crystal, case, functional, remark, work function of the uncoated surface [eV]
unfunctionalized RuO2(110), "ordered monolayer of the alcohol C4H10O (R-OH → RO* + H*, R = butyl, H* on a surface anion), surface density 5.1 molecules per nm², 2 in each cell", optB88-vdW on rev-vdW-DF2 geometries, not checked against measurements; r2SCAN+rVV10's magnetism here may be an artefact; noisy by about 0.05 eV, 5.75
uncovered β-Mo2N (001) surface, "ordered monolayer of the carboxylic acid C13H26O2 (R-COOH → RCOO* + ½ H2, R = dodecyl), surface density 5.54 molecules per nm², 1 in each cell", rev-vdW-DF2, not checked against measurements; r2SCAN+rVV10's magnetism here may be an artefact, 4.14